{"compound": "Co diffusion in bulk bcc Nb", "method": "GGA-PBEsol", "remark": "the same calculation in r2SCAN missed its lab check", "migration barrier of the Co interstitial or interstitialcy [eV]": 0.05}